First-principles data

crystal & symmetry & method & computed widest gap near the Fermi level [eV] & computed gap between filled and empty levels [eV] \\
\hline
RbKPdC2 & P3m1 & PBEsol & 1.436 & 1.436 \\